Calculated properties

Within PBEsol on HSE06 geometries, Cu on Hf's site in HfSiO4 (space group I41/amd) (charge +1, spin 2, about C1 symmetry) (remark: a lower, rearranged state exists) is found to have a total spin population on the Cu atoms of 0.94 electrons, a total spin population on the Hf atoms of -0.02 electrons, a total spin population on the O atoms of 3.08 electrons and a total spin population on the Si atoms of -0.01 electrons. Within hybrid DFT (HSE06), In on Hf's site next to interstitial Cu in monoclinic HfO2 (space group P21/c) (charge -1, spin 1/2, about C1 symmetry) (remark: this charge is never the stable one) is found to have a total spin population on the Cu atoms of 0.26 electrons, a total spin population on the Hf atoms of 0.37 electrons, a total spin population on the In atoms of 0.00 electrons and a total spin population on the O atoms of 0.36 electrons.